Simulation summary

r2SCAN+U and HSE06 gives Ga2FeF9 [P-3m1] a frequency of the strongest IR mode of 570 cm^-1, an IR intensity of the most intense mode of 1703 km/mol, an infrared intensity sum of 4201 km/mol and a highest polar LO phonon frequency of 701 cm^-1.